DFT results

[SCAN] Pt3Te2Se in R32 (remark: doubtful: it includes the strain energy of another functional's geometry): mixing energy relative to PtTe and PtSe in the P63/mmc structure = -1.586 meV atom⁻¹
[DFT-PBEsol] Pt6TeSe5 in R32, No. 155 (remark: doubtful: the cell and its end members may not have kept one structure): mixing energy relative to PtTe and PtSe in the P63/mmc structure = 5.501 meV atom⁻¹